DFT results

Formula	Space group	Case	Theory	Remark	Result	experiment
O3 Re1 Sr1	Pm-3m, No. 221	-	r2SCAN meta-GGA	-	mass density 8.49 g/cm^3; E_compound − E_competing phases 64 meV atom⁻¹; atomisation energy per atom 5.84 eV atom⁻¹	-
Cl4 Cr1 Cs2 F2	C2/m, No. 12	-	r²SCAN+U+rVV10	the magnetic order is undecided	total magnetic moment per atom 0.0 Bohr magnetons per atom	-
Bi2 O6 Te1	Cmce, No. 64	-	DFT (PBE)	-	calculated band-gap energy 1.3 eV	-
B1 Ga2 Pd6	Fm-3m, No. 225	-	a learned potential, on a structure that the potential relaxed and DFT didn't	-	V_MLIP (MLIP-relaxed geometry, not DFT-relaxed) 13.84 Å³/atom; MLIP formation energy (MLIP-relaxed structure, no DFT relaxation) -0.511 eV atom⁻¹; energy relative to competing phases from a machine-learning potential, on a geometry optimized with the potential but not with DFT 64 meV atom⁻¹	-
KYMgTe3	Cmcm	-	HSE06 hybrid DFT	-	calculated band-gap energy 2.4 eV	-
Cl1 Cr1 O1	Pmmn, No. 59	compare: mixture	DFT (PBE)	-	E_g (PBE) 0.71 eV	band gap 3.2 eV
Mg4Ni2PtO8	C2/m	-	r²SCAN+U	-	largest altermagnetic band splitting 0.40 eV; average altermagnetic spin splitting 0.060 eV; E(lowest non-altermagnetic order) − E(lowest altermagnetic order) 33.6 meV per magnetic atom	-
Mn3 Se4 Tl2	Cm, No. 8	-	r²SCAN+rVV10	-	cell volume per atom 25 Å³/atom	-
UO2(OH)2	Aea2	-	r²SCAN+rVV10	-	total magnetic moment per atom 0.0 Bohr magnetons per atom	-
B4 Re1 Sc1	Cmmm, No. 65	-	r2SCAN meta-GGA	-	cell volume per atom 10 Å³/atom	-
F12 Li2 Mn3	C2, No. 5	-	DFT (PBE)	-	mass density 3.49 g/cm^3; E_compound − E_competing phases 47 meV atom⁻¹; atomisation energy per atom 4.22 eV atom⁻¹	-
Rb2Hg(SeO3)2	R-3m	-	r2SCAN meta-GGA	-	G-modulus 14 GPa; E 39 GPa	-
K1 S1 Sb1 Se1	Cc, No. 9	-	r²SCAN+rVV10	-	calculated band-gap energy 1.5 eV	-
Cs3NbO4	Imm2	-	HSE06 hybrid DFT	-	calculated band-gap energy 5.0 eV	-
beta-NaFeO2-type LiFeO2	-	-	r2SCAN meta-GGA	-	calculated E_g^dir 2.64 eV	-
C6 Cs2 Lu1 N6 Re1	Fm-3m, No. 225	-	r2SCAN meta-GGA	-	cell volume per atom 21 Å³/atom	-